{"compound": "Ti3ZrS8", "space_group": "R-3m", "method": "WC", "remark": "doubtful: it includes the strain energy of another functional's geometry", "energy relative to the composition-weighted average of TiS2 and ZrS2 in their Fd-3m forms [meV per atom]": 7.446}